DFT results

Calculations on NbMo2 (P-3m1) (shear strain of +4.5% between the [1-100] and [0001] directions) with DFT (PBE) yield a density of states within about 0.2 eV of the Fermi level of 0.561 states/eV per atom, an energy relative to the unstrained cell of 11.79 meV/atom and a shear stress of 5.155 GPa.
With PET-MAD-S 1.6 (machine-learned potential), we obtain for fluorite-type cobalt disilicide (+1.6% equibiaxial strain in (110)) an energy relative to the unstrained cell of 4.541 meV/atom and a mean in-plane stress, positive in tension of 3.554 GPa.
Calculations on layered hexagonal aluminum nitride with DFT (PBEsol) yield a transverse speed of sound in a polycrystal of 5.963 km/s and an elastic Debye temperature of 922.8 K. As measured, AlN (P63mc) has a Debye temperature of 970 K (300 K). As measured, AlN (wurtzite, P63mc) has a transverse speed of sound of 6333 m/s.
Calculations on EuPt4In4 (P6_3/mmc) with PBE+U yield a magnetic moment of 0.78 μB/atom.